{"compound": "low-density a-InGaZnO₄ (ρ = 5.24 g/cm³)", "system": "Ga atom (bonded to 5 O; 3.99 Å from the defect) at interstitial H (charge +1; as a hydroxyl; nearest metals Ga at 2.4 Å, In at 2.6 Å, Zn at 3.2 Å, Zn at 3.4 Å and Ga at 3.8 Å)", "method": "LAK on r2SCAN geometries", "remark": "such values missed their lab check; a learned potential made the glass; the structure isn't a minimum in HSE06", "quadrupole coupling C_Q of ⁷¹Ga [MHz]": -27.1}
{"compound": "amorphous In-Ga-Zn oxide (In:Ga:Zn = 1:3:6)", "system": "Ga atom (bonded to 4 O at 1.80 to 1.94 Å), defect-free, quenched sample 1", "method": "HSE06 on r2SCAN geometries", "remark": "such values missed their lab check; a learned potential made the glass", "quadrupole coupling C_Q of ⁷¹Ga [MHz]": 27.7}
{"compound": "amorphous-phase Ga₂O₃", "system": "Ga atom (bonded to 4 O; 3.84 Å from the defect) at interstitial H (charge +1; as a hydroxyl; nearest metals Ga at 2.3 Å, Ga at 2.6 Å, Ga at 2.7 Å, Ga at 2.8 Å and Ga at 2.9 Å)", "method": "LAK on r2SCAN geometries", "remark": "such values missed their lab check; a learned potential made the glass; includes a lasting rearrangement of the glass", "quadrupole coupling C_Q of ⁷¹Ga [MHz]": -21.2}
{"compound": "amorphous InGaZnO_x (In/Ga/Zn molar ratio 2/1/1)", "system": "Ga atom (bonded to 4 O at 1.83 to 1.89 Å) (the 2nd highest in coupling of 3 such), melt-quench model no. 6, without defects", "method": "r2SCAN with semicore states", "remark": "such values missed their lab check; a learned potential made the glass", "quadrupole coupling C_Q of ⁷¹Ga [MHz]": 16.4}
{"compound": "amorphous Ga-Zn oxide (Ga:Zn = 1:2)", "system": "Ga atom (neighbours O at 1.82, 1.82 and 1.88 Å; H at 1.64 Å; nearest metal Zn at 2.80 Å; 1.64 Å from the defect) at an O vacancy holding two H (charge 0; as two H on metals; the missing O was bonded to 2 Ga and 1 Zn; nearest metals Ga at 1.8 Å, Zn at 2.0 Å, Zn at 2.5 Å, Zn at 2.6 Å and Zn at 3.5 Å)", "method": "r²SCAN", "remark": "such values missed their lab check; a learned potential made the glass; includes a lasting rearrangement of the glass; the sign means little, as η is near 1", "quadrupole coupling C_Q of ⁷¹Ga [MHz]": 11.9, "field-gradient asymmetry η": 0.96}
{"compound": "amorphous In-Ga oxide (In:Ga = 3:1)", "system": "Ga atom (bonded to 4 O at 1.81 to 1.90 Å) (the lower in coupling of 2 such), defect-free, quenched sample 2", "method": "LAK on r2SCAN geometries", "remark": "such values missed their lab check; a learned potential made the glass", "quadrupole coupling C_Q of ⁷¹Ga [MHz]": -11.2}
{"compound": "amorphous InGaZnO_x (In/Ga/Zn molar ratio 2/2/1)", "system": "Ga atom (bonded to 4 O; 2.80 Å from the defect) at interstitial H (charge -1; as a hydroxyl; nearest metals In at 2.6 Å, In at 2.6 Å, In at 2.7 Å, Ga at 2.8 Å and In at 2.8 Å)", "method": "r²SCAN", "remark": "such values missed their lab check; a learned potential made the glass; it may ionize in a larger cell; metals trap two of the electrons, and in HSE06 such forms are almost never as stable as charge +1", "quadrupole coupling C_Q of ⁷¹Ga [MHz]": -14.2, "field-gradient asymmetry η": 0.66}
{"compound": "amorphous InGaZnO_x (In/Ga/Zn molar ratio 1/3/2)", "system": "Ga atom (bonded to 4 O; 3.93 Å from the defect) at an O vacancy holding two H (charge +2; as one H on metal and a hydroxyl; the missing O was bonded to 2 Ga and 1 Zn; nearest metals Ga at 1.7 Å, Zn at 1.9 Å, Ga at 2.5 Å, Ga at 3.1 Å and In at 3.5 Å)", "method": "HSE06 on r2SCAN geometries", "remark": "such values missed their lab check; a learned potential made the glass", "quadrupole coupling C_Q of ⁷¹Ga [MHz]": 17.1}